Calculated properties

RPBE energies in a Boltzmann average over cells with 0 to 3 CO gives the −1.7% strained Pd3Pt/Rh(111) surface at 50 °C a CO coverage of 0.25 ML.

RPBE energies in a Boltzmann average over cells with 0 to 3 CO predicts that Rh/Ru(0001) (ε = −0.5%, T = 180 °C) has a CO coverage of 0.49 ML.